- CrRuTaV in P4mm: PBEsol+DMFT largest paramagnetic-state d-shell local moment at long times 0.122 μB, largest unscreened (instantaneous) d-shell local moment 1.861 μB, m*/m_band 1.170
- Co4Al3GaGe4 in I4mm: r²SCAN (remark: without LO-TO splitting) highest phonon wavenumber at q = 0 (without LO–TO splitting) 368 1/cm